thermal ALD of Rh on Rh(111) from Rh(Me-amd)(CO)2, then O2, then NH3, doses: 10 Pa for 2 s then 100 Pa for 10 s then 100 Pa for 10 s, with 5 s purges, Me-amd: N,N'-dimethylacetamidinate
functional: a mean-field microkinetic model on r²SCAN+rVV10//rev-vdW-DF2 (worse than guessing on published processes)
remark: this model missed its lab check; the model has no sink for the precursor's carbon, so any that stays limits growth; the slab's lower magnetic state isn't used; self-limited growth, with solid C favoured; the cycles swing, perhaps falsely, and their mean is taken
net areal density of Rh atoms added per cycle at 300 °C: 2.5 atoms/nm²